bilayer InSe (parallel, AbbA BccB → AbbA CaaC sliding), at 0.5 GPa vertical pressure, sites listed from the bottom up, capitals for anions; rev-vdW-DF2 (remark: not checked against measurements; sensitive to the choice of valence shells); shear DW energy (FK model) 0.723 eV/nm; FK-model line energy of a tensile stacking boundary 1.195 eV/nm; domain wall (DW) width (tensile type, Frenkel-Kontorova estimate) 4.89 nm